Computed values

BN in F-43m, Ta on the B site, charge-neutral, N↑ − N↓ = 2; HSE06 (remark: the force constants are rough); longitudinal force constant ΦL(Ta–N) for the 4 N atoms nearest to Ta 27.8 eV/Å²